LaPd₂Zn [P6₃/mmc] / LAK / D(E) averaged from about 0.4 eV below to about 0.4 eV above E_F: 0.421 states/eV per atom
Pt₃Ag [Cmmm], under +0.5% of biaxial strain in the (110) plane / PBEsol / unit cell dimension a: 5.544 Å / b-axis length: 5.599 Å / cell length c: 3.959 Å